First-principles data

We ran B3LYP-D4/C-PCM on the second transition state in the aqueous cleavage of the Si-N bond of Si(NHSiH3)2F-NHSiH3 (a cluster model of silicon nitride) by water (helped by H2SO4) (3 further explicit waters, etchant at 1 mol/L, its parts already together, associative path; at this point: H transfer) and found that its silicon–nitrogen separation along the bond to the leaving group is 1.854 Å and its magnitude of the imaginary frequency ν‡ is 930 cm⁻¹.

When the transition state of the first step of aqueous silicon–nitrogen bond cleavage by HF₂⁻ in the silicon nitride model compound Si(NH₂)₃–NHSi(OH)₃ (3 further explicit waters, etchant at 1 mol/L, associative path; at this point: Si-F forms) is calculated with B3LYP-D4/C-PCM, the silicon–nitrogen separation along the bond to the leaving group is 1.714 Å, the magnitude of the imaginary frequency ν‡ is 144 cm⁻¹, the length of the partially formed Si-F bond is 2.381 Å and the angle of the bond being formed to the leaving-group bond is 80 °.

When the third transition state in the aqueous cleavage of the Si-N bond of Si(OH)2-NH in the ring Si(OH)2NH(SiH2NH)3 (a cluster model of silicon nitride) by OH⁻ (3 further explicit waters, etchant at 1 mol/L, associative path; at this point: Si-N breaks and 2 H transfers) is calculated with B3LYP-D4/C-PCM, the silicon–nitrogen separation along the bond to the leaving group is 2.148 Å and the magnitude of the imaginary frequency ν‡ is 852 cm⁻¹.

We ran B3LYP-D4/C-PCM on the second intermediate in the aqueous cleavage of the Si-N bond of Si(NHSiH3)3-NH2 (a cluster model of silicon nitride) by F⁻ (3 further explicit waters, etchant at 1 mol/L, associative path; at this point: adduct) and found that its silicon–nitrogen separation along the bond to the leaving group is 1.966 Å, its Si–F bond distance (new bond) is 1.761 Å and its new bond–leaving group bond angle is 179 °.

We ran ωB97X-D3(BJ) on the saddle point of the gas-phase HN(CH₃)₂ + c-(OSiH₂OSiH₂) → CH₃N(CH₃)SiH₂OSiH₂OH reaction (singlet path; second reactant: a molecular model of a siloxane ring of two Si; surface modeled: silica) and found that its r_Si–N (forming bond) is 1.87 Å and its Si–N Mayer bond order (forming bond) is 0.76.

When the third transition state in the aqueous cleavage of the Si-N bond of Si(NH2)3-NHSiH3 (a cluster model of silicon nitride) by HF with acetic acid (3 further explicit waters, etchant at 1 mol/L, its parts already together, associative path; at this point: Si-N breaks) is calculated with B3LYP-D4/C-PCM, the silicon–nitrogen separation along the bond to the leaving group is 3.171 Å and the magnitude of the imaginary frequency ν‡ is 79 cm⁻¹.

When the intermediate in the aqueous cleavage of the Si-N bond of Si(OSi(OH)3)(OH)2-NHSiH3 (a cluster model of nitride with silica on it) by water (helped by H3PO4) (3 further explicit waters, etchant at 1 mol/L, associative path; at this point: adduct) is calculated with B3LYP-D4/C-PCM, the silicon–nitrogen separation along the bond to the leaving group is 1.967 Å.

When aqueous Si(OH)-NH at a corner of the cage Si4(NH)6, whose other corners bear H (before any attack on the bond shown by the dash) is calculated with B3LYP-D4/C-PCM, the silicon–nitrogen separation along the bond to the leaving group is 1.742 Å.

We ran ωB97X-D3(BJ) on the product complex of the gas-phase silylation Mo((CH3)3CN)2(N(CH3)2)2 + Si2H6 → Mo((CH3)3CN)2(N(CH3)2)(SiH3) + SiH3N(CH3)2 (singlet) and found that its silicon–nitrogen distance for the bond that the reaction forms is 1.87 Å and its MBO of the Si–N bond that forms in the reaction is 0.73.

We ran B3LYP-D4/C-PCM on the first intermediate in the aqueous cleavage of the Si-N bond of Si(OH)3-NHSiH3 (a cluster model of silicon nitride) by water (helped by acetic acid) (3 further explicit waters, etchant at 1 mol/L, associative path; at this point: adduct) and found that its silicon–nitrogen separation along the bond to the leaving group is 1.971 Å.

When gaseous Si(NHSiMe3)⁻ (triplet, anion of: (trimethylsilylamido)silicon) is calculated with ωB97X-D3(BJ) (remark: a ground state's spin is unsure), the central atom–ligand distance d(Si–N) is 1.829 Å.

When the second intermediate in the aqueous cleavage of the Si-N bond of SiF-NH at a corner of the cage Si4(NH)6, whose other corners bear H (a cluster model of silicon nitride) by F⁻ (3 further explicit waters, etchant at 1 mol/L, associative path; at this point: adduct) is calculated with B3LYP-D4/C-PCM, the silicon–nitrogen separation along the bond to the leaving group is 2.030 Å.